Computed values

1. slab model of the orthorhombic Pca21 ZrO₂ (001) surface (free-standing, 6 cation layers), polar axis ∥ c, 1×2 cell (53 Å²), F⁻ added on the (+) face and O→F substitution on the (−) face, 3 each per cell: r²SCAN+rVV10 (remark: not checked against measurements) energy of the parent bulk crystal relative to the bulk monoclinic (P21/c) phase 34.8 meV per cation, vacuum level of the positively polarized surface relative to the negatively polarized surface -0.31 eV
2. free-standing HfO₂ slab (parent phase: cubic Fm-3m, orientation: (111), cation layers: 4), pristine surface, fixed symmetry: PBEsol on r²SCAN+rVV10 geometries (remark: not checked against measurements) energy of the parent bulk crystal relative to the bulk monoclinic (P21/c) phase 203.4 meV per cation
3. slab model of the tetragonal Hf₀.₅Zr₀.₅O₂ (110) surface (P42/nmc, free-standing, 5 cation layers), indexing cell: 3.6 × 3.6 × 5.2 Å, cation order: alternating Hf/Zr planes, adsorbates: none: PBEsol on r²SCAN+rVV10 geometries (remark: not checked against measurements) energy of the parent bulk crystal relative to the bulk monoclinic (P21/c) phase 106.6 meV per cation